First-principles data

formula	case	method	remark	result
amorphous InGaZnO_x (In/Ga/Zn molar ratio 4/1/1)	In atom (with a share of the trapped electrons; neighbours O at 2.18, 2.19, 2.23 and 2.56 Å; nearest metal In at 2.95 Å; 1.73 Å from the defect) at an O vacancy holding one H (charge -1; as H on metal; the missing O was bonded to 2 In and 1 Ga; nearest metals In at 1.7 Å, In at 1.8 Å, In at 2.1 Å, In at 3.0 Å and In at 3.6 Å)	LAK on r2SCAN geometries	such values missed their lab check, which had only other elements; a learned potential made the glass; it may ionize in a larger cell; metals trap two of the electrons, and in HSE06 such forms are almost never as stable as charge +1	¹¹⁵In quadrupolar coupling constant C_Q 198 MHz; electric-field-gradient (EFG) asymmetry η 0.67
amorphous InGaZnO_x (In/Ga/Zn molar ratio 1/1/2)	In atom (bonded to 6 O; 3.49 Å from the defect) at an O vacancy (charge +2; the missing O was bonded to 2 Ga and 1 Zn; nearest metals Ga at 1.7 Å, Zn at 1.9 Å, Ga at 1.9 Å, Zn at 3.3 Å and In at 3.3 Å)	LAK on r2SCAN geometries	such values missed their lab check, which had only other elements; a learned potential made the glass; the structure isn't a minimum in HSE06; includes a lasting rearrangement of the glass	¹¹⁵In quadrupolar coupling constant C_Q 132 MHz